Formula  System  Theory  Remark  Forward barrier height ΔE‡ [eV]  Reverse activation energy relative to the adsorbed products [eV]
adsorbate-free anatase TiO$_{2}$(101)  etch step *OH + *OH → *O + H2O(g) (H2O forming from OH and a neighbouring OH; once the site has reacted with 2 HBr), periodic slab with a lateral area of 1.16 nm²  r2SCAN+rVV10  not checked against measurements; the initial surface may have a lower form  0.84  0.33